DFT results

Compound; Space group; System; Functional; Result; experiment
Ta2MoSe8; Cmmm; -; GGA-PBE; density of states within about 0.4 eV of the Fermi level 0.584 states/eV per atom; -
HfVO4; Pmc21; -; GGA-PBE; "density of states within about 0.4 eV of the Fermi level 0.219 states/eV per atom; spin polarisation near the Fermi level 73.89 %; largest spin moment on one atom 0.718 μB"; -
α-AgF2; Pbca; -; rVV10; density of states within about 0.4 eV of the Fermi level 0.597 states/eV per atom; -
NbW3S4Te4; Pm, no. 6; -; optB86b-vdW; density of states within about 0.4 eV of the Fermi level 0.356 states/eV per atom; -
NiAs-type MnSb; -; FM state; MS2; "density of states within about 0.4 eV of the Fermi level 0.484 states/eV per atom; spin polarisation near the Fermi level 1.75 %; largest spin moment on one atom 3.428 μB"; MnSb (P63/mmc): ordered moment 3.3 μB (powder, for Mn, 293 K, form factor extrapolated to H = 0, neutron diffraction)
Al7GaZn4; R3m, no. 160; -; GGA-PBEsol; density of states within about 0.4 eV of the Fermi level 0.293 states/eV per atom; -
VWHfC3; P-3m1, no. 164; pressurized to 5 GPa; SCAN; density of states within about 0.4 eV of the Fermi level 0.397 states/eV per atom; -
AuPt; Imma, no. 74; -; RPBE; density of states within about 0.4 eV of the Fermi level 0.742 states/eV per atom; -
WSe3; P6/mmm, no. 191; -; GGA-PBEsol; "density of states within about 0.4 eV of the Fermi level 0.710 states/eV per atom; shear modulus (Hill average) 31.25 GPa; Young's modulus (Hill average) 80.18 GPa; elastic constant C11 127.2 GPa; elastic constant C12 31.79 GPa; elastic constant C13 18.58 GPa"; -
TiTaAl2; C2/m; -0.75% uniaxial strain along [010]; GGA-PBEsol; density of states within about 0.4 eV of the Fermi level 0.633 states/eV per atom; -
Sn2Si4C5Ge; Pm, no. 6; under uniaxial strain of -2.4% in the [100] direction; r²SCAN; "density of states within about 0.4 eV of the Fermi level 0.085 states/eV per atom; energy relative to the unstrained cell 4.908 meV/atom; uniaxial stress, positive in tension -4.759 GPa"; -
Zr3HfSe8; C2/m, no. 12; -; RPBE; density of states within about 0.4 eV of the Fermi level 0.324 states/eV per atom; -